Calculated properties

Formula  System  Functional  Remark  Vertical detachment energy of the anion [eV]
gaseous c-Si5H10  name: cyclopentasilane  CCSD(T)//ωB97X-D3(BJ)  not checked against measurements  0.58